Calculations on N occupying the oxygen site in underdense a-InGaZnO<sub>4</sub> (ρ = 5.53 g cm⁻³) (O site with bonds of 1.86 Å to Ga, 1.94 Å to Zn, and 2.32 and 2.40 Å to In before substitution) with DD-PBE0 (remark: a learned potential made the glass; not checked against measurements, and a related check on crystals missed; one site in one model) yield a (-/+) thermodynamic transition level below the conduction band edge of 1.54 eV and a (-/+) thermodynamic transition level above the valence band edge of 2.17 eV.